Computed values

[r2SCAN] LaIrSn [P-62m]: electrons per atom (filled shells, La 5d) = 2.2, band centre from the Fermi level (filled shells, La 5d) = -2.59 eV, electrons per atom (filled shells, La 4f) = 0.2, band centre from the Fermi level (filled shells, La 4f) = -1.74 eV, electrons per atom (filled shells, Ir 5d) = 8.1, band centre from the Fermi level (filled shells, Ir 5d) = -2.34 eV
[r2SCAN] TaNi4Ag [F-43m]: electrons per atom (filled shells, Ta 5d) = 4.1, band centre from the Fermi level (filled shells, Ta 5d) = -3.13 eV, electrons per atom (filled shells, Ni 3d) = 8.8, band centre from the Fermi level (filled shells, Ni 3d) = -2.22 eV, electrons per atom (filled shells, Ag 4d) = 9.7, band centre from the Fermi level (filled shells, Ag 4d) = -5.65 eV
[r²SCAN+rVV10] Ta2CTe2 [R-3m]: electrons per atom (filled shells, Ta 5d) = 3.9, band centre from the Fermi level (filled shells, Ta 5d) = -3.73 eV, electrons per atom (filled shells, C 2p) = 3.4, band centre from the Fermi level (filled shells, C 2p) = -4.92 eV, electrons per atom (filled shells, Te 5s) = 1.8, band centre from the Fermi level (filled shells, Te 5s) = -11.66 eV
[r²SCAN+U] Y₂ZnMnO₆ [P2₁/c]: electrons per atom (filled shells, O 2p) = 5.0, band centre from the valence band top (filled shells, O 2p) = -2.23 eV
[r2SCAN] YbFe₂Si₂ [I4/mmm]: electrons per atom (filled shells, Yb 5d) = 2.3, band centre from the Fermi level (filled shells, Yb 5d) = -3.87 eV, electrons per atom (filled shells, Yb 4f) = 13.5, band centre from the Fermi level (filled shells, Yb 4f) = -0.72 eV, electrons per atom (filled shells, Fe 3d) = 6.8, band centre from the Fermi level (filled shells, Fe 3d) = -2.59 eV
[r²SCAN+rVV10] LiCuZrTe₃ [C2/m]: electrons per atom (filled shells, Cu 3d) = 9.8, band centre from the valence band top (filled shells, Cu 3d) = -2.79 eV, electrons per atom (filled shells, Zr 4d) = 2.9, band centre from the valence band top (filled shells, Zr 4d) = -2.77 eV, electrons per atom (filled shells, Te 5s) = 1.8, band centre from the valence band top (filled shells, Te 5s) = -11.29 eV
[r2SCAN] Zr₂CdIn [Cmmm]: electrons per atom (filled shells, Zr 4d) = 3.3, band centre from the Fermi level (filled shells, Zr 4d) = -1.36 eV, electrons per atom (filled shells, Cd 4d) = 9.9, band centre from the Fermi level (filled shells, Cd 4d) = -8.87 eV, electrons per atom (filled shells, In 5s) = 1.1, band centre from the Fermi level (filled shells, In 5s) = -5.98 eV
[r2SCAN] Ir₂Zn [Cm]: electrons per atom (filled shells, Ir 5d) = 8.0, band centre from the Fermi level (filled shells, Ir 5d) = -3.46 eV, electrons per atom (filled shells, Zn 3d) = 10, band centre from the Fermi level (filled shells, Zn 3d) = -7.48 eV